formula; system; functional; remark; relative energy (on-surface hydrogen taken as zero) [eV]
H in a subsurface interstitial site of stepped Ir(211); weakest-bound H at 15.1 atoms/nm² (11/cell), most stable site at 2.15–4.3 Å depth, others still adsorbed; BEEF-vdW on rescaled rev-vdW-DF2 geometries; the same calculation in rev-vdW-DF2 missed its lab check on pure metals; 1.39
interstitial H in the subsurface region of the Si/Ti-terminated C54 TiSi2(131) surface; axes a < b < c, the most weakly bound atom of an adsorbed layer of 9.5 H atoms/nm² (7 per cell), with the others left on the surface, most stable site up to 2.15 Å deep; RPBE on rescaled rev-vdW-DF2 geometries; the same calculation in rev-vdW-DF2 missed its lab check on pure metals; 0.74